DFT-PBEsol gives Co3PdNi4 intermetallic in No. 12 (+1% isotropic strain within the (100) plane) a net moment of 1.00 μB per atom. DFT-r2SCAN gives Mn2SnPb3 in Fmm2 (+1.2% biaxial strain in the (001) plane) a net moment of 1.21 μB per atom.